{"compound": "AgIn5", "space_group": "P4/mmm", "system": "(110) surface, 6.9 Å film", "method": "HSE06 hybrid DFT", "remark": "doubtful: it includes the strain energy of another functional's geometry", "surface energy σ [J/m^2]": 0.39}
{"compound": "rhombohedral GeSb₂Te₄", "space_group": "R3̄m", "system": "(101̄1) surface, d_slab = 11.0 Å", "method": "r2SCAN meta-GGA", "workfunction [eV]": 4.36}
{"compound": "Ba5SbP2", "space_group": "Fmmm", "system": "neutral Ba vacancy (4-fold site), 32-atom cell, from the pure elements", "method": "vdW-DF-cx", "remark": "doubtful: it includes the strain energy of another functional's geometry", "ΔEf [eV]": 1.49}
{"compound": "trigonal In₃SeF₇", "space_group": "P3m1", "system": "two-dimensional structure, 1L nanosheet", "method": "DFT-LDA", "calculated VBM–CBM gap [eV]": 2.91}
{"compound": "ZrPtSi", "space_group": "P63mc", "method": "r2SCAN meta-GGA", "calculated VBM–CBM gap [eV]": 0.00}
{"compound": "cubic Pd₃V", "space_group": "Pm3̄m", "system": "Al dopant on a Pd site (Al_Pd), site fraction 1/24", "method": "GGA-PBEsol", "average DOS within approximately ±0.4 eV of the Fermi level [states/eV per atom]": 0.981, "spin polarisation near the Fermi level [%]": 81.37, "total spin magnetic moment of the cell [μB]": 11.9, "highest spin moment of any atom [μB]": 1.552}
{"compound": "orthorhombic AlZn₂Ca₅", "space_group": "Fmmm", "system": "Sn dopant on a Zn site (SnZn), site fraction 1/8", "method": "GGA-PBEsol", "remark": "doubtful", "substitution energy E_sub [eV]": -1.09}
{"compound": "chalcopyrite CuGaS2", "space_group": "I-42d", "system": "Ge substituting for S, 1 in 16", "method": "r2SCAN meta-GGA", "remark": "doubtful", "total spin magnetic moment of the cell [μB]": 0.222, "highest spin moment of any atom [μB]": 0.053}
{"compound": "tetragonal Al₅PdCo₄", "space_group": "P4/mmm", "system": "(110) surface, d_slab = 6.0 Å", "method": "GGA-PBEsol", "surface energy σ [J/m^2]": 2.29}
{"compound": "Zr5MoRh4", "space_group": "P4/mmm", "system": "(110) surface, 9.3 Å film", "method": "r2SCAN meta-GGA", "remark": "doubtful", "average DOS within approximately ±0.2 eV of the Fermi level [states/eV per atom]": 0.719}
{"compound": "monoclinic Ni₂La₂O₅", "space_group": "C2/c", "system": "S dopant on an O site (SO) (4-fold site), site fraction 1/20", "method": "r2SCAN meta-GGA", "total spin magnetic moment of the cell [μB]": 8, "highest spin moment of any atom [μB]": 1.593}
{"compound": "L12 Cu₃Au", "system": "Si dopant on a Cu site (SiCu), site fraction 1/24", "method": "r2SCAN+rVV10", "average DOS within approximately ±0.4 eV of the Fermi level [states/eV per atom]": 0.282}
{"compound": "trigonal Rh₇Ir₂", "space_group": "P3̄1m", "system": "Fe dopant on an Ir site (FeIr), site fraction 1/6", "method": "HSEsol", "average DOS within approximately ±0.4 eV of the Fermi level [states/eV per atom]": 0.869, "spin polarisation near the Fermi level [%]": 5.73, "total spin magnetic moment of the cell [μB]": 3.649, "highest spin moment of any atom [μB]": 3.730}
{"compound": "tetragonal Al₄NiPtRu₂", "space_group": "P4mm", "system": "(110) surface, d_slab = 6.4 Å", "method": "GGA-PBEsol", "surface energy σ [J/m^2]": 2.01}
{"compound": "Sr2AgZn4Ga3", "space_group": "P-4m2", "system": "neutral Ag-on-Zn antisite (site 3 of 3), 30-atom cell", "method": "r2SCAN+rVV10", "average DOS within approximately ±0.4 eV of the Fermi level [states/eV per atom]": 0.381}
{"compound": "rhombohedral Al₃CrZn₂O₈", "space_group": "R3̄m", "system": "neutral Zn monovacancy (VZn), 28-atom supercell", "method": "TASK", "total spin magnetic moment of the cell [μB]": 4, "highest spin moment of any atom [μB]": 2.506}
{"compound": "monoclinic Ir₅Fe", "space_group": "Cm", "system": "(010) surface, d_slab = 6.8 Å", "method": "DFT-LDA", "total magnetic moment per atom [μB per atom]": 0.51}
{"compound": "tetragonal TaNa₂CsS₄", "space_group": "I4̄2m", "method": "GGA-PBEsol", "formation energy [eV/atom]": -1.18}
{"compound": "monoclinic VTeSe₄", "space_group": "C2/m", "method": "rVV10", "unit-cell edge length a [Å]": 12.15, "b-axis length [Å]": 3.711, "c-axis lattice parameter [Å]": 6.845, "volumetric mass density [g/cm3]": 5.385, "mean nearest-neighbour (NN) spacing [Å]": 2.609, "conventional unit-cell parameter β [°]": 99.03}
{"compound": "rhombohedral MnC₂O₆", "space_group": "R3̄", "system": "two-dimensional structure, 4L", "method": "MS-B86bl", "highest spin moment of any atom [μB]": 2.801}
{"compound": "Pb4SSe2Te", "space_group": "P2/m", "system": "Sb substituting for Te, 1 in 4", "method": "HSE06 hybrid DFT", "remark": "doubtful: it includes the strain energy of another functional's geometry", "substitution energy E_sub [eV]": 1.61}
{"compound": "monoclinic ZnPt₂Si₂", "space_group": "C2/m", "method": "r2SCAN+SOC", "remark": "doubtful: it includes the strain energy of another functional's geometry", "formation energy [eV/atom]": -0.52}
{"compound": "tetragonal ZnHg₃Te₄", "space_group": "I4̄2m", "system": "Cd dopant on a Hg site (CdHg) (site 1 of 2), site fraction 1/12", "method": "mTASK", "calculated widest DOS gap near the Fermi level EF [eV]": 0.437, "calculated ε(lowest unoccupied) − ε(highest occupied) [eV]": 0.437}
{"compound": "VMoP2", "space_group": "P-3m1", "method": "PET-MAD-S 1.6 (machine-learned potential)", "atomic volume [Å^3/atom]": 13.8}
{"compound": "2H-GaS", "system": "Cd dopant on a Ga site (CdGa), site fraction 1/16", "method": "rVV10", "remark": "doubtful: the moment doesn't fit the electron count, so bands are partly filled on this k-mesh", "total spin magnetic moment of the cell [μB]": 0.535, "highest spin moment of any atom [μB]": 0.049}
{"compound": "monoclinic In₂NiFe₄", "space_group": "C2/m", "method": "r2SCAN meta-GGA", "atomic volume [Å^3/atom]": 14.0}
{"compound": "monoclinic BiRuPb₂O₆", "space_group": "P2₁/c", "method": "DFT-LDA", "remark": "not the ground state; doubtful: it includes the strain energy of another functional's geometry", "formation energy [eV/atom]": -1.36}
{"compound": "monoclinic WZrBaN₄", "space_group": "P2₁/m", "system": "(100) surface, d_slab = 10.9 Å", "method": "mTASK", "calculated smallest direct gap [eV]": 2.950}
{"compound": "Sc4InC2S", "space_group": "P-6m2", "system": "(11-20) surface, 8.4 Å film", "method": "HISS", "calculated VBM–CBM gap [eV]": 0.00}
{"compound": "tetragonal InZn₃Pt₄Sr₂", "space_group": "P4̄m2", "system": "neutral Sr monovacancy (VSr), pure-element reservoirs, 30-atom supercell", "method": "MACE-MPA-0 (machine-learned potential)", "ΔEf [eV]": 3.38}
{"compound": "tetragonal PdPtSc₂", "space_group": "P4/mmm", "system": "neutral Pd monovacancy (VPd), 32-atom supercell", "method": "HSE06 hybrid DFT", "average DOS within approximately ±0.4 eV of the Fermi level [states/eV per atom]": 0.490}
{"compound": "Ag2SbAsSe2", "space_group": "Pmn21", "method": "MN15-L", "median optical transition energy E_med [eV]": 3.018}